[r2SCAN+rVV10] Ca3WO6 (tricalcium tungstate) (R3), (10-17) surface plane (remark: may be polar): surface energy σ = 1.39 J/m2
[DFT-r2SCAN] Pd3Te2 (Ibam): ΔEf = -0.34 eV/atom
[DFT-r2SCAN] Y7Ru2Te2 (Imm2): ΔEf = -0.78 eV/atom
[DFT-r2SCAN] BiBr3 (bismuth(III) bromide) (Pnma), spin-unpolarized: ρ = 5.49 g/cc, crystal binding energy relative to isolated atoms = 2.35 eV/atom [experiment: BiBr3 (P21/c): density 5.7 g/cm³ (298 K), cohesive energy 1.96 eV per atom (heats of formation)]
[DFT-r2SCAN] CdAlAsS (R3m): incompressibility = 68 GPa
[DFT-r2SCAN] Mo26Ge (Im-3m), spin-unpolarized: ΔEf = 0.00 eV/atom
[DFT-r2SCAN] Fe3Rh2Ga3 (R3m): ρ = 9.24 g/cc, formation energy ΔEcp relative to the most competing phases = 127 meV atom⁻¹, crystal binding energy relative to isolated atoms = 4.47 eV/atom, D(EF) = 0.61 per eV per atom
[r2SCAN (on a learned potential's structures, which DFT didn't relax again where its forces were small, with any size correction from that potential's own relaxations)] La3AlO6 (Cmc21): 3D O vacancy migration barrier = 1.72 eV
[r2SCAN+U] cubic perovskite caesium manganese fluoride: computed band gap Eg = 5.06 eV
[r2SCAN+rVV10] GaAlAsP (R3m): ρ = 3.93 g/cc, formation energy ΔEcp relative to the most competing phases = 33 meV atom⁻¹, crystal binding energy relative to isolated atoms = 3.90 eV/atom
[DFT-r2SCAN] Hf4Mn2In5 (Pbam): largest atomic magnetic moment = 3.37 μB, saturation magnetization = 0.28 T, magnitude of the spin polarisation P at the Fermi energy = 1 %, E(lowest non-FM order) − E(FM) = 17 meV per magnetic atom
[DFT-HSE06] K2TiO3 (potassium metatitanate) (Cmcm): computed lowest direct bandgap = 5.19 eV
[HSE06 (on a learned potential's structures, which DFT didn't relax again where its forces were small, with any size correction from that potential's own relaxations, and in HSE06's lattice)] InAsO3 (Pnma), ion: Cu, by: interstitial, directions: 1: lowest barrier to long-range interstitial Cu migration with the HSE06 hybrid functional = 0.747 eV
[r2SCAN+rVV10] HgCd4Te5 (I-4), (310) surface plane: surface energy σ = 0.43 J/m2
[r2SCAN+rVV10] Mg4NiIn8Sn3As16 (I-4m2): net magnetic moment μ = 0.00 μ_B/atom
[r2SCAN+rVV10] Mg5SeS4 (R-3m): net magnetic moment μ = 0.00 μ_B/atom
[r2SCAN+rVV10] Na3SbTe3 (P213), (301) surface plane: surface energy σ = 0.37 J/m2
[DFT-PBEsol] HfNi6Si4 (R-3m), (01-12) surface plane, spin-unpolarized: surface energy σ = 1.97 J/m2
[DFT-PBEsol] Mg2ZrIr3 (Cmmm), (132) surface plane: E_vac − EF = 4.39 eV
[the study of a defect (r2SCAN+rVV10, against HSE06's band edges)] Cd8Te7Se (F-43m), interstitial Be atom (Be_i): ΔHf of the defect at EF = E_VBM + Eg/2 in its most favorable growth limit = 1.76 eV, formation energy of the interstitial with the Fermi level at midgap, referenced to the pure element = 1.33 eV
[DFT-r2SCAN] Mn3Co4Ga (I4/mmm), (100) surface: surface energy σ = 2.22 J/m2
[DFT-r2SCAN] NaCo3O6 (C2/m): shear modulus of elasticity = 43 GPa, E-modulus = 108 GPa
[DFT-r2SCAN] CaYBiSe4 (P2/m), (011) surface: surface energy σ = 0.47 J/m2
[DD-r2SCANH with spin-orbit coupling] Zn2BeO3 (Cc): minimum direct energy gap less the fundamental gap with the dielectric-dependent hybrid DD-r²SCANH = 0.00 eV